Compound  Space group  Case  Functional  Remark  Result
monoclinic BiPbPd₂  #8  after r2SCAN structural relaxation, unit cell with c < a < b  PBEsol + Boltzmann transport with a constant mean free path  the same calculation in r2SCAN missed its lab check; the mean Hall coefficient's sign depends on the scattering that is assumed  orientationally averaged weak-field ordinary Hall coefficient at 295 K 0.150 ×10⁻¹⁰ m³/C
reaction 3 Rh(CH2CHCH2)3(g) + 4 SiH3N(CH3)2(g) → Rh3Si4(s) + 9 CH3CHCH2(g) + 4 CH3NCH2(g) + 7/2 H2(g)  -  -  r2SCAN+rVV10//rev-vdW-DF2  this method missed its lab check, putting depositions too far uphill  ZPE-uncorrected reaction energy (electronic energies only) -5.30 eV; Gibbs free energy change at 200 °C for gaseous reactants and products each at 1 bar -12.68 eV; Gibbs free energy change at 300 °C for gaseous reactants and products each at 1 bar -14.14 eV; Gibbs free energy change at 400 °C for gaseous reactants and products each at 1 bar -15.60 eV
CN* ⟶ C* + N* on Mo₃Si(110) with Si termination  -  -  harmonic transition-state theory on r2SCAN+rVV10//rev-vdW-DF2  the same calculation in rev-vdW-DF2 missed its lab check on barriers; the barrier may be too low, as DFT didn't follow the whole path  log10 of the rate constant of the forward reaction in s⁻¹ at 200 °C 0.0; log10 of the rate constant of the forward reaction in s⁻¹ at 300 °C 2.2; log10 of the rate constant of the forward reaction in s⁻¹ at 400 °C 3.8; log10 of the backward rate constant in site⁻¹ s⁻¹ at 300 °C and unit coverages 6.3
AlF₃⁻ formation through loss of neutral C₂H₄ in DEA to gaseous AlF₃(C₂H₄)  -  -  r2SCAN-D4//ωB97X-D3(BJ)  not checked against measurements  thermodynamic threshold (T = 0 K) -0.31 eV
α-cristobalite SiO₂(101) with 4.9 Q³ silanols/nm²  -  C atom (in C8H26N4Zr; bonded to 3 H and N; one of 8 alike) of reacted Zr(NMe2)4 (turned into C8H26N4Zr (with H2 from the slab, on O)), adsorbed at a surface density of 0.61 × 10¹⁴ per cm²  HSE06 ΔSCF on r2SCAN+rVV10 geometries  not checked against measurements; other products may be lower  C 1s CLS (reference: C coordinated to 3 H and 1 N in a free Zr(NMe2)4 molecule) 0.40 eV
(O₂)_i in amorphous In–Ga–Zn–O (In:Ga:Zn = 3:2:1)  -  charge -2, as a peroxide ion, with O bonded to Ga at 1.93 Å, In at 2.23 Å, and O bonded to In at 2.13 Å, In at 2.25 Å  DFT-r2SCAN  a learned potential made the glass  d(O–O) 1.458 angstrom; ω_max of the defect (harmonic, host fixed) 906 cm^-1; average Bader charge of those O atoms -0.69 e
amorphous InGaZnO₄ (a-InGaZnO₄)  -  O atom (bonded to 2 Ga and 1 Zn; 2.82 Å from the defect) at interstitial H (charge -1; as a hydroxyl; nearest metals Zn at 2.4 Å, Ga at 2.5 Å, Ga at 2.7 Å, Zn at 2.9 Å and Zn at 2.9 Å)  LAK on r2SCAN geometries  such values missed their lab check; a learned potential made the glass; it may ionize in a larger cell; metals trap two of the electrons, and in HSE06 such forms are almost never as stable as charge +1  ¹⁷O quadrupole coupling C_Q (eQV_zz/h) 3.82 MHz
HfO₂ in the tetragonal P42/nmc structure with Ba replacing 3.12% of the cations, charge-balanced by vacancies on 1.56% of the O sites  -  epitaxially strained to the (111) plane of the polar phase at -3% biaxial strain, in its own lowest-energy orientation, single Hf₃₁BaO₆₃ SQS  r2SCAN+rVV10  not checked against measurements; the tetragonal cell is distorted, and is tetragonal only on average  tr(ε∞)/3 4.71
tetragonal Si₂W  #139  random distribution of W on the Si sublattice, 5.8 defects per 100 lattice sites, i.e. 9% of the Si sublattice  r2SCAN on PBEsol geometries  -  Fermi-level DOS per atom 0.22 states/(eV atom)
bare (001) face of TiSi₂ in the C54 structure (Strukturbericht notation)  -  MoO2Cl2 adsorbed on a full inhibitor layer of ethanol (bound by EtOH → C2H5O* + H*; 5.1 per nm²), A = 1.57 nm² per cell  r2SCAN+rVV10  not checked against measurements; it binds more strongly between the inhibitors; the slab has a lower form  non-dissociative adsorption energy (negative if bound) -0.56 eV
orthorhombic SiY  #63  off-center Si on the Y site  PBEsol + dilute-defect thermodynamics  not checked against measurements  effective defect formation energy in the stoichiometric compound at low temperature 2.61 eV
hydrogen-terminated silicon (111) with one Si-H bond per top-layer atom  -  etch step (*Si)3Si• + XeF2(g) → (*Si)3SiF + XeF(g) (the dangling bond taking F from XeF2), simulation cell of 1.15 nm²  r2SCAN+rVV10  its k-points omit Γ, so the gap may be too wide  E_HOMO − E_vac of the slab before reaction -5.06 eV; lowest unoccupied level of the slab relative to the vacuum level before reaction -3.96 eV
B2 YCd  Pm-3m  r2SCAN structure  DFT-r2SCAN  -  G/A (ballistic) across (001) 0.537 ×10¹⁵ S/m²; G/A (ballistic) across (110) 0.601 ×10¹⁵ S/m²; G/A (ballistic) across (111) 0.607 ×10¹⁵ S/m²
one Cl atom on free-standing monolayer h-BN with a single B vacancy  -  -  rev-vdW-DF2 on r2SCAN+rVV10 geometries  barely checked against measurements  binding energy at the most stable site (relative to the free atom, positive if bound) 2.61 eV; energy relative to ½ Cl2 (at its deepest site) -1.20 eV; energy relative to an adatom on the pristine sheet (at its deepest site) -1.87 eV
nitrogen incorporated in place of oxygen in an amorphous Ga-Zn-O network (Ga-to-Zn ratio of 5 to 1)  -  O site with O–Ga bonds of 1.81, 1.87 and 1.96 Å before defect formation, εF at the CBM, μ = ½E(N₂) and ½E(O₂)  DFT-HSE06  a learned potential made the glass; not checked against measurements, and a related check on crystals missed; a single hole may be bound too weakly; one site in one model  ΔEf (charge 0) 4.75 eV
the reaction H2O* + F* → HF* + OH* on Cu(111)  -  -  harmonic transition-state theory on r2SCAN+rVV10//rev-vdW-DF2  the same calculation in rev-vdW-DF2 missed its lab check on barriers  log10 of the backward rate constant in site⁻¹ s⁻¹ at 300 °C and unit coverages 12.5
clean NiAl(110) slab  -  F atom (bonded to C; one of 6 alike) of intact adsorbed hexafluoroacetylacetone (enol), adsorbed at a surface density of 1.08 × 10¹⁴ per cm²  RPBE ΔSCF on r2SCAN+rVV10 geometries  not checked against measurements  core-level F 1s binding-energy shift (relative to F bonded to C in gaseous Hhfac, 1.34 Å from its heavy neighbour, after adding the adsorbate-free surface's work function) -2.22 eV
amorphous HfO₂ with 6.7 OH/nm²  -  tetrakis(dimethylamido)hafnium adsorbed on a full inhibitor layer of (dimethylamino)trimethylsilane (bound by SiMe3(NMe2) + H* → SiC3H9* + C2H7N; 2.5 per nm²), less one molecule per cell,, surface cell area 1.19 nm², p = 10 Pa  transition-state theory on r2SCAN+rVV10  not checked against measurements; one patch of a glass that a learned potential made; with estimated vibrations  log10 of the equilibrium fractional coverage by the intact molecule at 250 °C, ignoring reactions -6.1
(010)-oriented monoclinic ZrO₂ between two (001)-oriented TiN electrodes with O added at an areal density of 5.5 nm⁻²  -  added O atom (bonded to 5 Ti at 2.05 to 2.24 Å; 2.4 Å into the electrode from the electrode's outer plane) at interstitial O (2.4 Å into the electrode from the electrode's outer plane) in a stack  r2SCAN ΔSCF  atoms' shifts narrowly missed their lab check; one small model of the interface; includes a wider rearrangement of the stack; atoms move off their sites; the shift's zero is unsure by a few tenths of an eV; includes this model's interface dipole  BE(O 1s) − mean BE(O 1s in defect-free monoclinic ZrO₂(010), 3–5.5 Å from the metal) 0.20 eV
Ca2Pt2In  C2/c  r2SCAN structure, axes b < c < a  LAK + Boltzmann transport with a constant relaxation time  the same calculation in r2SCAN missed its lab check on Hall coefficients for a constant mean free path; the mean Hall coefficient's sign depends on the scattering that is assumed  orientationally averaged weak-field ordinary Hall coefficient at 295 K -4.01 ×10⁻¹⁰ m³/C
tetragonal IrO₂  #136  diffusion of interstitial H, at the highest-energy saddle point for 3D diffusion, H coordinated by 1 O  DFT-r2SCAN  -  lower H vibrational frequency ħω normal to the jump path in a rigid host lattice 184 meV; ħω of H (stiffer of two modes perpendicular to the path, fixed host) 317 meV
clean (110) surface of tungsten  -  reaction C5H13O2Si* → C3H7* + C2H6O2Si* at a full inhibitor layer of trimethoxy(propyl)silane (bound by Si(nPr)(OMe)3 → SiC5H13O2* + CH2O* + ½ H2; 2.0 per nm²), A = 1.48 nm² per cell  RPBE//r2SCAN+rVV10  r2SCAN+rVV10 missed its lab check on layers' densities and losses; an unconfirmed saddle  Ea 1.34 eV
hydroxylated rutile SnO₂ (110) surface with terminal and bridging OH densities of 4.7 and 4.7 nm⁻² respectively  -  reaction O-H* + SiMe3(NMe2) → O-SiMe3* + HNMe2 (first ligand exchange), A = 1.29 nm² per surface cell  HSE06-D3(BJ)//r2SCAN+rVV10  r2SCAN+rVV10 missed its lab check on barriers; a barrierless path may exist; a higher saddle may lie on the way; a lower path may exist; sensitive to the slab's thickness; the saddle covers only a later part of the step  activation energy from the start of the reaction path 0.68 eV; transition state energy with respect to the isolated reactants -0.12 eV; barrier for the back reaction of the adsorbed products 0.91 eV; overall reaction barrier, maximum energy rise from any state to a subsequent state, including product desorption 0.70 eV
insertion reaction HfF₄ + SiH₂ → Hf(SiH₂F)F₃ in the gas phase  -  -  ωB97M-V//ωB97X-D3(BJ)  this method missed its lab check on activation energies  enthalpy of the singlet transition state for step 2 of 2 relative to the separated reactants at 298 K -101.8 kJ/mol
gaseous bis(cyclopentadienyl)dimethyltitanium (TiCp2Me2)  -  Ti atom (bonded to 12 C), isolated molecule  RPBE ΔSCF on r2SCAN+rVV10 geometries  its calibration, in a metal, may not carry over; less sure for a transition metal in a compound  titanium 2p3/2 ionisation energy referred to the vacuum level and calibrated against one measured line 460.94 eV
the reaction cyclo[CH2CHCHCHCHCH]* → C6H6* + H* on Ru(0001)  -  -  harmonic transition-state theory on r2SCAN+rVV10//rev-vdW-DF2  the same calculation in rev-vdW-DF2 missed its lab check on barriers  log10 of the rate constant of the forward reaction in s⁻¹ at 200 °C 9.0; log10 of the rate constant of the forward reaction in s⁻¹ at 300 °C 9.8; log10 of the rate constant of the forward reaction in s⁻¹ at 400 °C 10.3; log10 of the backward rate constant in site⁻¹ s⁻¹ at 300 °C and unit coverages 2.0
amorphous InGaZnO_x (In/Ga/Zn molar ratio 3/1/2)  -  O atom (bonded to 3 In; to 3 In and 1 Zn without the defect; 3.56 Å from the defect) at interstitial H (charge +1; as a hydroxyl; nearest metals Zn at 2.2 Å, Ga at 2.5 Å, In at 2.6 Å, In at 2.9 Å and In at 2.9 Å)  HSE06 on r2SCAN geometries  such values missed their lab check; a learned potential made the glass  ¹⁷O quadrupole coupling C_Q (eQV_zz/h) 4.18 MHz
the reaction MoOBr* → MoO* + Br* on Mo(321)  -  -  harmonic transition-state theory on r2SCAN+rVV10//rev-vdW-DF2  the same calculation in rev-vdW-DF2 missed its lab check on barriers  log10 of the rate constant of the forward reaction in s⁻¹ at 200 °C 12.2; log10 of the rate constant of the forward reaction in s⁻¹ at 300 °C 12.2; log10 of the rate constant of the forward reaction in s⁻¹ at 400 °C 12.2; log10 of the backward rate constant in site⁻¹ s⁻¹ at 300 °C and unit coverages 8.8
reaction Al(Me-amd)(CH3)2* → Al(Me-amd)(CH3)* + CH3* on Al-terminated θ-CuAl2(001)  -  Me-amd: N,N'-dimethylacetamidinate  harmonic transition-state theory on optB88-vdW//rev-vdW-DF2  the same calculation in rev-vdW-DF2 missed its lab check on barriers; no saddle, as the path falls straight to the products  log10 of the rate constant of the forward reaction in s⁻¹ at 200 °C 7.1; log10 of the rate constant of the forward reaction in s⁻¹ at 300 °C 7.8; log10 of the rate constant of the forward reaction in s⁻¹ at 400 °C 8.4; log10 of the backward rate constant in site⁻¹ s⁻¹ at 300 °C and unit coverages 6.1; log10 of the reaction probability per incident gas molecule at 300 °C 0.0
gas-phase dissociation SiEt(OMe)⁺ → SiEt⁺ + OCH3  -  -  ωB97M-V//ωB97X-D3(BJ)  not checked against measurements  energy change on dissociation at 0 K 3.53 eV
Be-doped InAs (F-43m, 6.6×10²⁰ cm⁻³, 3.7% of In sites substituted)  -  without spin-orbit coupling, r2SCAN+rVV10 cell size and shape kept as before doping, periodically spaced neutral dopants  TASK on r2SCAN geometries  not checked against measurements  Fermi velocity relative to that of the undoped band, corrected for supercell zone folding 0.97; Bloch character of the unfolded band at the Fermi energy 98 %; Be-derived fraction of the band at the Fermi level EF 0.4 %; Fermi-surface band character from the original atom on the dopant site, before substitution 0.9 %
propene adsorbed on hydroxylated α-Al2O3(0001), with 15.3 bridging OH per nm²  -  coverage 0.73 per nm², intact  r2SCAN+rVV10  -  min. nonbonded d(C···H), C in adsorbate, H in surface 2.39 angstrom